[PBEsol ΔSCF on r2SCAN+rVV10 geometries] GaN(0001) with H₂O adsorbed on a quarter of the first-layer Ga atoms and OH on all the others, N atom (in C5H16NSi, which has no bond to the surface; bonded to H, 2 C and Si; donating an H bond to O) of reacted SiMe3(NMe2) (turned into C5H16NSi (with H from the slab, with no bond to the surface)), areal coverage of 0.95 per square nanometer (remark: not checked against measurements; the slab has an unscreened polarization field; the surface is metastable, as it has a lower form; other products may be lower): N 1s core-level shift relative to N bonded to 2 C and one Si in gas-phase SiMe3(NMe2) = 2.33 eV